According to DFT-r2SCAN, hexagonal MnCo [P-6m2] has a volume per atom of 10 Å3/atom. According to SevenNet-l3i5 (machine-learned potential), tetragonal Sn<sub>2</sub>GeC [P-4m2] has a volume per atom of 22 Å3/atom. According to PBE+D3(BJ), WMoS4 [Cm] has a volume per atom of 17 Å3/atom. According to DFT-PBEsol, cubic In<sub>4</sub>Sb<sub>3</sub>As [P-43m] has a volume per atom of 33 Å3/atom.